Computed values

Within DD-PBE0, self-trapped holes (a peroxide at charge +2) in amorphous InGaZnO4 (on atoms within a few Å of an O site at the top of the valence band, originally bonded to Zn at 1.97 Å, Ga at 1.99 Å, In at 2.13 Å, Zn at 2.16 Å) (remark: a learned potential made the glass; not checked against measurements, and a related check on crystals missed; a single hole may be bound too weakly; one site in one model) is found to have a transition level below conduction band (+2/+1) of 1.37 eV, a transition level below conduction band (+1/0) of 2.63 eV, a transition level above valence band (+2/+1) of 2.16 eV and a transition level above valence band (+1/0) of 0.90 eV.